Computed values

B27-titanium monoboride by r²SCAN => density 4.60 g/cm³, E_hull (compound itself excluded from the hull) -19 meV per atom, E_coh 6.33 eV atom⁻¹, D(EF) 0.45 per eV per atom [experiment: density 4.56 g/cm³, cohesive energy 279 kcal/mol (298 K)]
(0001) rhombohedral La4Zr3O12 surface [R-3] by r²SCAN => E_ads(H2O) on a metal or metalloid ion -0.91 eV, E_ads(CO) on a metal or metalloid ion -0.32 eV, relative energy of adsorption ΔEad(CO) − ΔEad(H2O) at a surface metal or metalloid ion 0.59 eV
Hf2NbGe2 [P4/mbm], (221) surface by r2SCAN+rVV10 => γ_surf 2.30 J/m^2
(10-11) rhombohedral Sc5GeTe4 surface [R-3m] by r2SCAN+rVV10 => γ_surf 1.02 J/m^2
orthorhombic Pt5Zn2Si [Pbam] by r²SCAN => density 16.40 g/cm³, E_hull (compound itself excluded from the hull) 15 meV per atom, E_coh 5.11 eV atom⁻¹, D(EF) 0.19 per eV per atom
monoclinic La24GaTi7O48 [Cm] by HSE => mean atomic volume 16.0 Å3/atom
cubic LaY3O6 [Ia-3] by GGA-PBEsol => E_f -3.58 eV atom⁻¹
(100) cubic niobium(IV) carbide surface by r²SCAN => γ_surf 1.54 J/m^2 [experiment: NbC (Fm-3m): mean surface energy 2.35 J/m²]